Calculated properties

Compound	Symmetry	Functional	vF (rms) [10⁵ m/s]	Plasma frequency along the a axis [eV]	ħω_p,b [eV]	c-axis plasma frequency [eV]
Nb4Ru	C2/m	r2SCAN	5.63	6.03	5.33	6.29
InHf3N2	P-6m2	r2SCAN	3.69	3.37	3.37	3.01
BaCo2Ge2	I4/mmm	r2SCAN	3.91	2.01	2.01	3.01
WZnAl2	I4/mmm	r2SCAN	6.83	2.40	2.40	2.21